With DFT (r2SCAN), we obtain for a substrate-free layer, 0.61 nm thick, parallel to the (111) plane of TiN (titanium nitride) [Fm-3m] (thickness 5 atomic layers, two Ti-terminated surfaces, T = 300 K, I ∥ [10-1], resolved by atomic-sphere weights) (remark: magnetic here, unlike the bulk, perhaps spuriously) a proportion of the total ballistic conductance G_bal in atomic plane 1 from the top (a plane of titanium) of 37.3 %, a proportion of the total ballistic conductance G_bal in atomic plane 2 from the top (a plane of nitrogen) of 1.4 % and a proportion of the total ballistic conductance G_bal in atomic plane 3 from the top (a plane of titanium) of 22.5 %.

Calculations on a substrate-free layer, 3.03 nm thick, parallel to the (111) plane of IrAl [Pm-3m] (thickness 35 atomic layers, two Al-terminated surfaces, T = 300 K, I ∥ [10-1], resolved by atomic-sphere weights) with DFT (r2SCAN) yield a proportion of the total ballistic conductance G_bal in atomic plane 1 from the top (a plane of aluminum) of 1.5 %, a proportion of the total ballistic conductance G_bal in atomic plane 2 from the top (a plane of iridium) of 10.6 %, a proportion of the total ballistic conductance G_bal in atomic plane 3 from the top (a plane of aluminum) of 0.8 %, a proportion of the total ballistic conductance G_bal in atomic plane 4 from the top (a plane of iridium) of 5.8 %, a proportion of the total ballistic conductance G_bal in atomic plane 5 from the top (a plane of aluminum) of 0.2 % and a proportion of the total ballistic conductance G_bal in atomic plane 6 from the top (a plane of iridium) of 5.1 %.

Calculations on a substrate-free layer, 1.23 nm thick, parallel to the (111) plane of CoSi2 (cobalt disilicide) [Fm-3m] (conduction along [10-1] at 300 K, partitioned by atomic-sphere projection weights, slab of 12 atomic layers cleaved to leave Si 0.77 Å above the underlying Co plane on each face, ordered array of 8.2 F adatoms per nm² on the upper face) with DFT (r2SCAN) yield a proportion of the total ballistic conductance G_bal in the fluorine adlayer of 0.8 %, a proportion of the total ballistic conductance G_bal in atomic plane 1 from the top (a plane of silicon) of 2.3 %, a proportion of the total ballistic conductance G_bal in atomic plane 2 from the top (a plane of cobalt) of 16.2 %, a proportion of the total ballistic conductance G_bal in atomic plane 3 from the top (a plane of silicon) of 2.1 %, a proportion of the total ballistic conductance G_bal in atomic plane 4 from the top (a plane of silicon) of 2.1 % and a proportion of the total ballistic conductance G_bal in atomic plane 5 from the top (a plane of cobalt) of 16.5 %.

Calculations on a substrate-free layer, 0.66 nm thick, parallel to the (100) plane of CoSi (cobalt monosilicide) [P213] (12 atomic layers, both faces Co/Si-terminated and cut 0.87 Å above the next Co/Si layer, with 5.2 O atoms/nm² adsorbed in an ordered layer on the top face, 300 K, current along the less conductive in-plane <100> axis, by projection on atomic spheres) with DFT (r2SCAN) (remark: magnetic here, unlike the bulk, perhaps spuriously) yield a proportion of the total ballistic conductance G_bal in atomic plane 6 from the top (a plane of silicon) of 1.2 %, a proportion of the total ballistic conductance G_bal in atomic plane 7 from the top (a plane of silicon) of 1.1 %, a proportion of the total ballistic conductance G_bal in atomic plane 8 from the top (a plane of cobalt) of 12.7 %, a proportion of the total ballistic conductance G_bal in atomic plane 9 from the top (a plane of cobalt) of 20.6 %, a proportion of the total ballistic conductance G_bal in atomic plane 10 from the top (a plane of silicon) of 2.8 % and a proportion of the total ballistic conductance G_bal in atomic plane 11 from the top (a plane of silicon) of 2.2 %.

Calculations on a substrate-free layer, 1.05 nm thick, parallel to the (110) plane of RuAl (ruthenium aluminide) [Pm-3m] (5 atomic planes, ordered array of 7.9 H adatoms per nm² on the upper surface, at 300 K, current flow in the [001] direction, resolved by projecting onto atom-centered spheres) with DFT (r2SCAN) (remark: magnetic here, unlike the bulk, perhaps spuriously; functionals differ widely on its moments) yield a proportion of the total ballistic conductance G_bal in the hydrogen adlayer of 0.2 %, a fraction of the ballistic conductance carried by layer 1 from the top (Al/Ru) of 18.0 %, a fraction of the ballistic conductance carried by layer 2 from the top (Al/Ru) of 17.3 %, a fraction of the ballistic conductance carried by layer 3 from the top (Al/Ru) of 20.6 %, a fraction of the ballistic conductance carried by layer 4 from the top (Al/Ru) of 20.2 % and a fraction of the ballistic conductance carried by layer 5 from the top (Al/Ru) of 23.7 %.

With DFT (r2SCAN), we obtain for a free-standing 0.76 nm thick (110) film of Cu [Fm-3m] (6 atomic layers, with 5.5 N atoms/nm² adsorbed in an ordered layer on the top face, 300 K, current along [1-10], by projection on atomic spheres) (remark: the adsorbed layer is unstable against desorbing as molecules) a fraction of the ballistic conductance carried by layer 6 from the top of 16.6 %.

With DFT (r2SCAN), we obtain for a freestanding 1.32-nm-diameter nanowire oriented along the [100] direction of Ta (tantalum) [Im-3m] (resolved by projection on spheres around the atoms, axial current, 300 K, 25 atoms in the 1D unit cell) (remark: magnetic here, unlike the bulk, perhaps spuriously; functionals differ widely on its moments) a fraction of the ballistic conductance carried by undercoordinated atoms of 69.0 %.

With DFT (r2SCAN), we obtain for a free-standing 1.17 nm thick (010) film of NiSi [Pnma] (7 atomic layers, with 3.5 H atoms/nm² adsorbed in an ordered layer on the top face, 300 K, current along [100], by projection on atomic spheres) a fraction of the ballistic conductance carried by layer 6 from the top (Ni/Si) of 14.3 % and a fraction of the ballistic conductance carried by layer 7 from the top (Ni/Si) of 19.2 %.

Calculations on a substrate-free layer, 1.76 nm thick, parallel to the (111) plane of Rh (rhodium) [Fm-3m] (8 atomic planes, ordered array of 8 F adatoms per nm² on the upper surface, at 300 K, current flow in the [10-1] direction, resolved by projecting onto atom-centered spheres) with DFT (r2SCAN) yield a proportion of the total ballistic conductance G_bal in the fluorine adlayer of 0.6 %, a fraction of the ballistic conductance carried by layer 1 from the top of 13.0 %, a fraction of the ballistic conductance carried by layer 2 from the top of 12.4 %, a fraction of the ballistic conductance carried by layer 3 from the top of 11.3 %, a fraction of the ballistic conductance carried by layer 4 from the top of 12.1 % and a fraction of the ballistic conductance carried by layer 5 from the top of 11.9 %.

With DFT (r2SCAN), we obtain for a substrate-free layer, 2.99 nm thick, parallel to the (0001) plane of Ru (ruthenium) [P63/mmc] (14 atomic planes, ordered array of 7.9 N adatoms per nm² on the upper surface, at 300 K, current flow in the [11-20] direction, resolved by projecting onto atom-centered spheres) a fraction of the ballistic conductance carried by layer 12 from the top of 6.8 %, a fraction of the ballistic conductance carried by layer 13 from the top of 6.7 % and a fraction of the ballistic conductance carried by layer 14 from the top of 9.5 %.

With DFT (r2SCAN), we obtain for a free-standing 0.61 nm thick (110) film of NiAl [Pm-3m] (3 atomic layers, with 8.6 F atoms/nm² adsorbed in an ordered layer on the top face, 300 K, current along [001], by projection on atomic spheres) a proportion of the total ballistic conductance G_bal in the fluorine adlayer of 3.5 %, a fraction of the ballistic conductance carried by layer 1 from the top (Al/Ni) of 38.6 %, a fraction of the ballistic conductance carried by layer 2 from the top (Al/Ni) of 30.3 % and a fraction of the ballistic conductance carried by layer 3 from the top (Al/Ni) of 27.6 %.

With DFT (r2SCAN), we obtain for a substrate-free layer, 0.69 nm thick, parallel to the (111) plane of Al (aluminum) [Fm-3m] (3 monolayers, 300 K, transport along [10-1], projected onto atomic spheres) a fraction of the ballistic conductance carried by layer 1 from the top of 34.8 % and a fraction of the ballistic conductance carried by layer 2 from the top of 30.5 %.

Calculations on a substrate-free layer, 1.3 nm thick, parallel to the (110) plane of Al3Sc (scandium trialuminide) [Pm-3m] (thickness 9 atomic layers, two Al-terminated surfaces, T = 300 K, I ∥ [001], resolved by atomic-sphere weights) with DFT (r2SCAN) yield a proportion of the total ballistic conductance G_bal in atomic plane 1 from the top (a plane of aluminum) of 6.6 %, a fraction of the ballistic conductance carried by layer 2 from the top (Al/Sc) of 19.6 %, a proportion of the total ballistic conductance G_bal in atomic plane 3 from the top (a plane of aluminum) of 4.7 %, a fraction of the ballistic conductance carried by layer 4 from the top (Al/Sc) of 16.7 %, a proportion of the total ballistic conductance G_bal in atomic plane 5 from the top (a plane of aluminum) of 4.9 % and a fraction of the ballistic conductance carried by layer 6 from the top (Al/Sc) of 16.7 %.